DFT results

In experiments on KO2 (I4/mmm), the density is 2.14 g/cm³. We ran DFT-r2SCAN on KO2 (potassium hyperoxide) [Immm, orthorhombic] and found that its density is 2.34 g/cm³, its energy above competing phases is -63 meV/atom and its cohesive energy is 3.12 eV/atom.
We ran DFT-r2SCAN on ScHf3N2 [P-3m1] and found that its density is 10.79 g/cm³, its energy above competing phases is 100 meV/atom, its cohesive energy is 6.79 eV/atom and its states at Fermi level is 0.79 per eV per atom.
In the lab, MnMoO4 (α, C2/m) shows a density of 4.178 g/cm³ (from lattice constants). We ran r²SCAN+U on wolframite-type manganese(II) molybdate and found that its density is 5.20 g/cm³ and its energy above competing phases is -78 meV/atom.
We ran DFT-r2SCAN on Rb3BP2 [C2/c, monoclinic] and found that its density is 2.79 g/cm³, its energy above competing phases is -132 meV/atom and its cohesive energy is 3.08 eV/atom.
We ran DFT-r2SCAN on TbNi12B6 [R-3m, rhombohedral] and found that its density is 8.23 g/cm³, its energy above competing phases is -33 meV/atom and its states at Fermi level is 0.47 per eV per atom.
When Ca2SbF [Pmmn, orthorhombic] is calculated with DFT-r2SCAN, the density is 3.62 g/cm³, the energy above competing phases is 79 meV/atom and the cohesive energy is 4.19 eV/atom.
We ran DFT-r2SCAN on TiTaAl6 [P4/mmm, tetragonal] and found that its density is 5.18 g/cm³, its energy above competing phases is 2 meV/atom, its cohesive energy is 4.68 eV/atom and its states at Fermi level is 0.25 per eV per atom.
We ran r²SCAN+U on Mn(SeO3)2 (manganese(IV) selenite) [P2_1/c, monoclinic] and found that its density is 4.07 g/cm³ and its energy above competing phases is -57 meV/atom.